Calculated properties

cubic HoCoSb (space group F-43m) was studied in DFT-r2SCAN (remark: 4f moments left out), where its net magnetic moment equals 0.00 μB/atom. tetragonal BeSiS3 (space group I-42d) was studied in DFT-r2SCAN, where its net magnetic moment equals 0.00 μB/atom. AsP7 (space group P3m1) was studied in DFT-HSE06, where its net magnetic moment equals 0.00 μB/atom. tetragonal Ti2N2F (space group I4/mmm) was studied in DFT-r2SCAN, where its net magnetic moment equals 0.00 μB/atom. orthorhombic ordered Ra2BaHf2.5Ti0.5O9 (space group Amm2) was studied in DFT-r2SCAN, where its net magnetic moment equals 0.00 μB/atom. tetragonal NbAu4 (space group I4/mmm) was studied in DFT-r2SCAN, where its net magnetic moment equals 0.00 μB/atom. Within DFT-PBEsol, cubic ScNiZnSn (space group F-43m) is found to have a net magnetic moment of 0.00 μB/atom. rhombohedral GaCrSe2 (space group R-3m) was studied in DFT-r2SCAN (remark: the magnetic order is undecided), where its net magnetic moment equals 0.77 μB/atom. Within DFT-r2SCAN, rhombohedral PdBe4B (space group R3m) is found to have a net magnetic moment of 0.00 μB/atom. Within DFT-r2SCAN, cubic ordered Nb3In0.5Ga0.5 (space group Pm-3) is found to have a net magnetic moment of 0.00 μB/atom. Within DFT-r2SCAN, monoclinic Al2O3 (space group Cm) is found to have a net magnetic moment of 0.00 μB/atom. BaMn2NHTe2 (space group Imm2) was studied in DFT-r2SCAN, where its net magnetic moment equals 0.00 μB/atom. cubic Ti3GaC4 (space group Pm-3m) was studied in DFT-r2SCAN, where its net magnetic moment equals 0.00 μB/atom. SnO (space group P212121) was studied in DFT-r2SCAN, where its net magnetic moment equals 0.00 μB/atom. Within DFT-r2SCAN, trigonal Ti2C (space group R-3m) is found to have a net magnetic moment of 0.00 μB/atom. cubic Sc12Ni6Ge (space group Im-3) was studied in DFT-r2SCAN, where its net magnetic moment equals 0.04 μB/atom.